DFT results

ordered Al2Se2.5S0.5 in P1, triclinic by PBE0 -> polycrystalline shear modulus in the Voigt-Reuss-Hill approximation 22.94 GPa, E_Hill 55.49 GPa, highest zone-center phonon frequency of the computed cell 432.7 1/cm, energy relative to the composition-weighted average of Al2Se3 and Al2S3 in their Cc forms 5.786 meV atom⁻¹, Poisson's ratio νH in the Hill approximation 0.210, vL (polycrystal) 4.167 km/s